First-principles data

Compound & Space group & Functional & Result \\
\hline
AgK$_{2}$CsO$_{2}$ & No. 139 & r2SCAN+rVV10 & nearest-neighbour Ag–O distance 2.00 Å; nearest-neighbour K–O distance 2.70 Å; nearest-neighbour Cs–O distance 2.92 Å \\
PtCo$_{4}$V & No. 191 & DFT-r2SCAN & smallest cobalt–cobalt separation d$_{min}$ 2.35 Å; nearest-neighbour V–Pt distance 2.53 Å \\
L21 SnZrCo$_{2}$ & - & DFT-r2SCAN & nearest-neighbour Co–Sn distance 2.71 Å; nearest-neighbour Co–Zr distance 2.71 Å \\
CoZr$_{3}$C & No. 63 & DFT-r2SCAN & nearest-neighbour Zr–C distance 2.31 Å; nearest-neighbour Zr–Co distance 2.64 Å \\
Sc2TiAl & P4/mmm & DFT-r2SCAN & nearest-neighbour Sc–Al distance 3.05 Å; nearest-neighbour Sc–Ti distance 3.05 Å \\
PtCo$_{2}$ & No. 12 & DFT-r2SCAN & smallest cobalt–cobalt separation d$_{min}$ 2.40 Å; nearest-neighbour Co–Pt distance 2.61 Å \\
Cm(OH)$_{2}$F & No. 11 & DFT-r2SCAN & nearest-neighbour O–H distance 0.96 Å; closest curium–fluorine separation 2.44 Å \\
YHfCo2Zn & Imm2 & DFT-r2SCAN & smallest cobalt–cobalt separation d$_{min}$ 2.24 Å; nearest-neighbour Co–Zn distance 2.56 Å; nearest-neighbour Y–Co distance 2.69 Å; nearest-neighbour Hf–Co distance 2.70 Å \\